Calculated properties

formula, space group, case, theory, remark, result
In1 Mg1 Ni1 Pd1, No. 216, -, BLYP, -, ν_VRH 0.376
F1 Se2 Sr1 Y1, No. 129, -, PET-MAD-S 1.6+D3(BJ) (machine-learned potential), -, formation energy per atom -2.8 eV/atom
SrMnSi, P4/nmm, -, GGA-PBEsol, -, elastic modulus C13 18.73 GPa; elastic modulus C33 34.44 GPa; elastic modulus C44 19.02 GPa; maximum atom-resolved spin moment 2.072 μB; ν_VRH 0.208; longitudinal acoustic velocity (polycrystalline average) 4.037 km s⁻¹
InTe, Fm-3m, "Hf substituting for In, 1 in 16", MS-B86bl, doubtful: it includes the strain energy of another functional's geometry, substitution energy E_sub -0.7 eV
B1 Hf4 N4 Zr1, No. 87, -, AM05, -, "near-Fermi-level density of states (DOS, window half-width ≈ 0.4 eV) 0.246 states/eV per atom"
Hf2 In1 Pt2 Sb1, No. 43, "neutral vacant In site, 24-atom supercell", GGA-PBEsol, -, calculated largest spacing between adjacent energy levels near the Fermi level 0.503 eV; calculated gap between the highest occupied and lowest unoccupied levels 0.000 eV
Mg1 Pb3 S4, No. 12, "neutral vacant Pb site (site 3 of 3), 48-site supercell, all Δμ = 0 relative to the elemental phases", r²SCAN, -, E_f 2.3 eV
ordered Cs₀.₅K₀.₅CdSb, No. 164, -, GGA-PBEsol, -, lowest ω_opt(Γ) (< 0 if imaginary) 33.33 1/cm